DFT results

1. monoclinic Pb2Cs2STe2 in C2/m, no. 12, (010) facet, 10.5 Å thick layer: PBEsol valence band maximum below the vacuum level 3.61 eV
2. rhombohedral AgCl (silver monochloride) in R3m, no. 160, (11-20) facet, 6.3 Å thick layer: r2SCAN E_surf 0.12 J m⁻²
3. trigonal SnMo2WS8 in P3m1, no. 156: OFR2 electronic density of states near the Fermi level (within about 0.4 eV) 0.071 states/eV per atom
4. orthorhombic CoIrNi5Ru5 in Imm2, no. 44: PET-OMat-S (machine-learned potential) v_t (polycrystal) 3.036 km s⁻¹, Debye temperature (elastic) 436.0 K